[HSE06 hybrid DFT] CoO (space group F-43m), spins tetrahedral (remark: doubtful: the result may owe much to the strain of another method's geometry): energy referenced to the solution from a parallel initial spin alignment = -160.0 meV per Co atom
[DFT (PBEsol)] Co-Ag-Cu compound Co2AgCu (space group No. 166), 90-degree spiral spin configuration (remark: doubtful): energy referenced to the solution from a parallel initial spin alignment = 170.2 meV per Co atom
[DFT-LDA] IrRhCoCu (space group P3m1), spins tetrahedral (remark: doubtful): energy referenced to the solution from a parallel initial spin alignment = 185.0 meV per Co atom
[r2SCAN meta-GGA] Ir-Co-Pt compound Ir2CoPt (space group No. 99), 90-degree spiral spin configuration (remark: doubtful): energy referenced to the solution from a parallel initial spin alignment = 86.41 meV per Co atom
[DFT (PBEsol)] Co1 H2 O2, free-standing 2D crystal, 120° magnetic order (remark: doubtful): energy referenced to the solution from a parallel initial spin alignment = 56.64 meV per Co atom
[DFT (PBEsol)] Ir-Co compound Ir5Co (space group No. 38), uudd state (remark: doubtful): energy referenced to the solution from a parallel initial spin alignment = 5.885 meV per Co atom
[DFT-LDA] HfZr3Co4Pt4In4 (space group P-43m), spins tetrahedral (remark: doubtful): energy referenced to the solution from a parallel initial spin alignment = 13.77 meV per Co atom
[HSE12s] Rh2CoBi (space group I4/mmm), spins up-up-down (remark: doubtful): energy referenced to the solution from a parallel initial spin alignment = 41.69 meV per Co atom
[DFT (PBEsol)] Co-Pt compound CoPt2 (space group No. 71), 90-degree spiral spin configuration (remark: doubtful): energy referenced to the solution from a parallel initial spin alignment = 130.6 meV per Co atom